First-principles data

When BaCaZnBiAs (Cmc2_1) is calculated with DFT-PBEsol (remark: doubtful: the cell and its end members may not have kept one structure), the formation energy referenced to the Cmc21 phases of BaCaZnBi2 and BaCaZnAs2 is 20.04 meV per atom.